DFT results

| formula | system | theory | remark | areal density of contacts from the film's Hf to the electrode's Rh [per nm²] | shortest length of contacts from the film's Hf to the electrode's Rh [Å] | mean length of contacts from the film's Hf to the electrode's Rh [Å] |
|---|---|---|---|---|---|---|
| FE Hf0.5Zr0.5O2(111) (Pca2_1) between (111)-oriented rhodium plates with no voltage across them | 6 cation planes thick, ordered alloy, fcc Rh strained to fit the film, abrupt single-domain model, polarization counted from cubic fluorite, with 1/2 O added and 1/2 H added for each outermost cation at its top interface, polarized toward the top interface, at the interface that the polarization points away from | r2SCAN+rVV10 | not checked against measurements | 15.5 | 2.95 | 3.39 |